Simulation summary

TASK run on an O vacancy with added N near the interface of orthorhombic Hf0.5Zr0.5O2(100) on amorphous Al2O3, 0.7 Å into the amorphous Al2O3 from interface 1 (remark: one site in one model; the defect moves or rebonds away from this site; includes a wider rearrangement of the stack; the same calculation in HSE06 missed its lab check) finished: CTL (+2/+1) relative to the o-Hf0.5Zr0.5O2 VBM = 1.16 eV, CTL (+1/-1) relative to the o-Hf0.5Zr0.5O2 VBM = 1.88 eV